Calculated properties

Task: estimate the RPBE ΔSCF on r2SCAN+rVV10 geometries result for a surface Co atom (bonded to H and 9 Co, and to N of the adsorbate; 0.2 Å above the adsorbate-free surface's top heavy atom) beside the adsorbed product of the step NH3 → NH2* + H* (NH3 dissociates at a bond to H) on pristine Co(0001) (surface coverage 1.19 nm⁻²) (remark: the product may have lower forms; about the mean of a spin-split line).
Answer: ΔBE(Co 2p3/2) vs. the substrate peak -0.08 eV